Simulation summary

1. Ni3Sn-type Ti3In, (10-10)-oriented surface, thickness t = 10.1 Å: hybrid DFT (HSE06) calculated band-gap energy 0.0 eV
2. Cu5 Pd1 Zn6 (space group Cmmm), (010)-oriented surface, thickness t = 11.4 Å: HISS calculated band-gap energy 0.0 eV
3. Ti4VIr3 (space group I4/mmm), (100) surface, 4.3 Å film: hybrid DFT (HSE06) work function Φ 4.4 eV
4. BeZnS2 (space group Pmn21), (010) surface, 7.2 Å film: HSE12s ionization potential (IP) 6.7 eV
5. F6 Fr2 Rh1 Tl1 (space group Fm-3m): PET-MAD-S 1.6 (machine-learned potential) ΔE_f -2.4 eV atom⁻¹
6. Ag1 Ca2 Pd3 Sb4 (space group P-4m2): r²SCAN+SOC density of electronic states g(E) within roughly 0.4 eV on either side of the Fermi level 0.374 states/eV per atom
7. Al1 Nb2 V3 (space group P63/mmc), substitutional Ti on the Nb site, 1 of 12 replaced: DFT (r2SCAN) energy of substitution 0.3 eV
8. Ir1 La1 O4 (space group P21/c), (001)-oriented surface, thickness t = 7.4 Å: DFT (r2SCAN) ionization potential (IP) 4.5 eV
9. Ge1 La8 S3 Se4 (space group R-3m), neutral La vacancy (next to 3 S and 3 Se), supercell size: 32 atoms: DFT (r2SCAN) density of electronic states g(E) within roughly 0.4 eV on either side of the Fermi level 0.462 states/eV per atom
10. La2 Y3 (space group R-3m), (11-20)-oriented surface, thickness t = 7.2 Å: DFT (r2SCAN) work function Φ 2.9 eV
11. Ge3 Nb1 Ta4 Ti1 (space group R3): PET-OMat-S (machine-learned potential) frequency of the highest optical mode at Γ in the computed cell 271.7 cm^-1
12. V3W2Mo3 (space group Immm), (100) surface, 7.7 Å film: vdW-DF3-opt2 (remark: doubtful: it includes the strain energy of another functional's geometry) specific surface energy 3.6 J m-2
13. Al1 Ge2 Mg1 Y1 (space group P3m1): r²SCAN+SOC density of electronic states g(E) within roughly 0.2 eV on either side of the Fermi level 0.127 states/eV per atom
14. I1 Pt1 Sr2 (space group P21/m), (100)-oriented surface, thickness t = 12.3 Å: TM (remark: doubtful) density of electronic states g(E) within roughly 0.2 eV on either side of the Fermi level 0.397 states/eV per atom
15. Co2 Ir1 Ni1 (space group P-6m2), (11-20)-oriented surface, thickness t = 6.5 Å: DFT (r2SCAN) specific surface energy 2.5 J m-2
16. Ag1 Ba2 In7 (space group P-4m2), neutral In vacancy (site 4 of 5), supercell size: 30 atoms: DFT (r2SCAN) maximum host-atom displacement 2.425 Å